Calculated properties

## ZrGeO4 (zirconium germanate) (space group C2/c), bismuth on the germanium site, 1 out of 4
LAK results
net spin moment of the cell: 1 μB
largest spin moment on one atom: 0.157 μB